formula, symmetry, theory, result, experiment
Li5Tl2, R-3m, r2SCAN, electron phonon coupling lambda 0.59; three lowest branches share of lambda 39 %; superconducting temperature 1.3 K; superconducting temperature anisotropic 1.4 K; superconducting temperature by McMillan's formula 1.7 K; superconducting temperature by Allen and Dynes formula 1.8 K, -
HfPtAl, P-62m, r2SCAN, electron phonon coupling lambda 0.73; three lowest branches share of lambda 29 %; superconducting temperature 3.8 K; superconducting temperature anisotropic 4.3 K; superconducting temperature by McMillan's formula 4.1 K; superconducting temperature by Allen and Dynes formula 4.3 K, -
B19 MoIr, Pmma, PBEsol+SOC, electron phonon coupling lambda 0.45; three lowest branches share of lambda 23 %; superconducting temperature 0.91 K; superconducting temperature anisotropic 1.1 K; superconducting temperature by McMillan's formula 1.0 K; superconducting temperature by Allen and Dynes formula 1.0 K, superconducting temperature 8.8 K (atomically ordered)
ZrPtAl, P-62m, r2SCAN, electron phonon coupling lambda 0.55; three lowest branches share of lambda 37 %; superconducting temperature 1.5 K; superconducting temperature anisotropic 1.6 K; superconducting temperature by McMillan's formula 1.7 K; superconducting temperature by Allen and Dynes formula 1.7 K, -
Ca2PtGe3, P6/mmm, PBEsol+SOC, electron phonon coupling lambda 0.30; three lowest branches share of lambda 19 %; superconducting temperature 0.00 K; superconducting temperature anisotropic 0.00 K; Sommerfeld coefficient with phonon enhancement 4.3 mJ/(K² mol of formula units); states of both spins at Fermi level 0.23 per eV per atom, -
CaPtIn2, Cmcm, PBEsol+SOC, electron phonon coupling lambda 0.29; three lowest branches share of lambda 27 %; superconducting temperature 0.00 K; superconducting temperature anisotropic 0.00 K; Sommerfeld coefficient with phonon enhancement 5.1 mJ/(K² mol of formula units); states of both spins at Fermi level 0.42 per eV per atom, -
Ti2CN, R-3m, r2SCAN, electron phonon coupling lambda 0.46; three lowest branches share of lambda 33 %; superconducting temperature 2.0 K; superconducting temperature anisotropic 2.4 K; superconducting temperature by McMillan's formula 2.3 K; superconducting temperature by Allen and Dynes formula 2.3 K, -
TaW, P21/m, r2SCAN, electron phonon coupling lambda 0.43; three lowest branches share of lambda 39 %; superconducting temperature 0.45 K; superconducting temperature anisotropic 0.53 K; superconducting temperature by McMillan's formula 0.54 K; superconducting temperature by Allen and Dynes formula 0.55 K, -